Calculated properties

compound; symmetry; system; method; remark; result
low-cristobalite SiO₂(101) (single-silanol coverage: 4.9 nm⁻²); -; band of the N-H stretch of NH bonded to Hf and N (one mode per cell) at the reacting site after the step O-HfCl3* + Me2NNH2 → O-HfCl2(NHNMe2)* + HCl (earlier: HfCl4 binds at O-H and loses Cl as HCl), cell area 1.6 nm²; PBEsol; "not checked against measurements; the product may have lower forms"; IR band intensity per simulation cell (electric field along the surface normal) 2.8 km/mol
Ru(0001)/double-layer graphene coincidence interface containing Sn; -; one solute in every 0.82 nm², 13:16 surface cells coincident, 13.9° twist, graphene lattice strained by -1% and -1%; rev-vdW-DF2; "the same calculation in r2SCAN missed its lab check; an idealized interface, with no sites tried inside the graphene"; Rice-Wang strengthening energy per solute atom (positive = strengthening, negative = embrittling), solute remaining on the Ru surface -0.90 eV
Ge(100)-(2×1) slab, one SH plus one H per dimer, every SH on the same row side; -; etch step (*Ge)2(*GeH)Ge(SH) + HF(g) + HF(g) → (*Ge)2GeF(SH) + *GeH2 + HF(g) (HF breaking the Ge-Ge dimer bond, with a second HF as the proton's relay), at the site Ge, initially S at 2.26 Å and Ge at 2.45, 2.46, 2.50 Å, surface cell of 1.28 nm²; r²SCAN+rVV10; "this method missed its lab check on barriers; the relay never takes the proton"; "reaction barrier with respect to the adsorbed reactant 1.75 eV; apparent activation barrier relative to the separated reactants 0.71 eV; reverse barrier from the adsorbed products 1.61 eV"
initially bare monoclinic HfO2(-111), then modified (O replaced by 2 Cl: 5.3 per nm²); -; recoil ejection of HfCl2 from the surface, kick along the outward normal to the group HfCl2 as a whole with ligands that it shared with its neighbours, which has 4 Hf-O and 2 Cl-Hf bonds to the surface and whose Hf lies 5.73 Å below the highest atom, 1.31 nm² cell at 0 K, one trajectory after a recoil of 19.99 eV, the departing fragment being the kicked atoms with any ligands that hung on them, less any that have broken away; r²SCAN molecular dynamics; may be off, as the trajectory didn't conserve energy well; "Δz of the departing fragment at 363.38 fs 6.53 Å; Δz of the departing fragment at 404.12 fs 7.01 Å; Δz of the departing fragment at 448.19 fs 7.52 Å; Δz of the departing fragment at 492.64 fs 8.02 Å"
amorphous Ga-Zn oxide (Ga:Zn = 2:1); -; "O atom (bonded to 2 Ga and 1 Zn; 3.45 Å from the defect) at an O vacancy holding two H (charge +2; as one H on metal and a hydroxyl; the missing O was bonded to 2 Ga and 1 Zn; nearest metals Zn at 1.7 Å, Ga at 1.8 Å, Ga at 3.1 Å, Ga at 3.3 Å and Ga at 3.3 Å)"; r²SCAN; "not checked against measurements; a learned potential made the glass; includes a lasting rearrangement of the glass; without the cell's charged background, about 0.2 eV higher per unit of positive charge; with the core hole its sign may differ"; "initial-state oxygen 1s core-electron binding energy minus its mean value in the film without defects 0.29 eV; initial-state chemical shift of the O 1s XPS binding energy from the same atom's defect-free value 0.03 eV"
Mo₃Si; Pm3̄n; isolated 0.92 nm thick (100) slab, 7-layer slab, Mo/Si-terminated on both sides; RPBE on rescaled r²SCAN geometries; not checked against measurements; "excess energy with respect to bulk at 0 K with diamond-cubic silicon as the reference for surplus atoms 0.425 eV atom⁻¹; surface energy per nominal area at 0 K (excess atoms referenced to diamond-cubic Si) 2.10 J m-2"
the reaction CH3CH2OH* → CH3CHOH* + H* on Rh(111) precovered with 1.9 acac per nm²; -; 1.57 nm² cell, acac: acetylacetonate; r²SCAN+rVV10//rev-vdW-DF2; "not checked against measurements; the slab's lower magnetic state isn't used"; reaction energy with each species adsorbed separately 0.21 eV
β-Si₃N₄; P6₃/m; tantalum interstitial defect (Taᵢ), net spin moment: 3 μB for charge +2, 2 μB for charge +1; HSE06; such energies were too low in their lab check; "E_em^vert (e⁻ capture, initial q = +2) 2.07 eV; optical ionization energy (vertical) for electron detrapping from charge +1 3.29 eV; vertical emission energy for recombination of a valence band hole with the defect in charge state +1 2.47 eV; vertical optical transition energy for hole ionization at q = +2 3.70 eV"